Simulation summary

Formula & Space group & Theory & Calculated bandgap energy [eV] \\
\hline
SrCu2ThS4 & Pc & HSE06 & 2.41 \\
I4 Pd1 Pt1 & P$\bar{1}$ & HSE06 & 1.32 \\
CuICl & P21/c & r²SCAN+rVV10 & 0.58 \\
lithium orthotitanate & P$\bar{4}$3m & HSE06 & 6.46 \\
Ga1 O6 Pb2 Sb1 & R3 & DD-r²SCANH with spin-orbit coupling & 3.00 \\
Cs1 F11 Lu3 Na1 & P$\bar{6}$m2 & PBE & 5.83 \\
vacancy-ordered double perovskite Rb$_2$ZrI$_6$ & - & HSE06 & 2.54 \\
Cd1 Ge1 Te4 Tl2 & I$\bar{4}$2m & HSE06 & 0.98 \\
Ba3 Pt1 Se5 & P6$_3$/mcm & r²SCAN+rVV10 & 0.00 \\
Al3 Br3 I12 La2 & C2 & r2SCAN & 2.95 \\
beryllium hypophosphite & P4$_1$2$_1$2 & HSE06 & 7.52 \\
Ag1 F6 Ti1 & Pmc2$_1$ & r²SCAN+U & 0.00 \\
Be2(CO3)F2 & Cmm2 & r2SCAN & 6.87 \\
As3 Tl1 Zn4 & Amm2 & r2SCAN & 0.09 \\
Ag1 Se2 Y1 & P2$_1$2$_1$2$_1$ & HSE06 & 2.06 \\
K1 Po1 & P6$_3$/mmc & r²SCAN+rVV10 & 0.00 \\